1. Ru2Al3 in I4/mmm, antisite disorder, long-range order parameter 0.75, where 1 is ordered and 0 random: DFT-PBEsol minimum Ru–Ru nearest-neighbor distance 2.52 Å, minimum Ru–Al nearest-neighbor distance 2.40 Å, minimum Al–Al nearest-neighbor distance 2.55 Å